Simulation summary

Task: estimate the ωB97X-D3(BJ) result for the transition state of the gas-phase ligand exchange Ni(acac)2 + Al(CH3)2Cl → Ni(acac)Cl + Al(acac)(CH3)2 (triplet path, step 2 of 2; acac: acetylacetonate).
Answer: nickel–oxygen distance for the bond that the reaction cleaves 1.98 Å, Mayer bond order of the Ni–O bond broken in the reaction 0.76, aluminum–chlorine distance for the bond that the reaction cleaves 2.51 Å, Mayer bond order of the Al–Cl bond broken in the reaction 0.51, distance between the Ni and Cl atoms that become bonded in the reaction 2.32 Å and Mayer bond index of the Ni-Cl bond that the reaction creates 0.58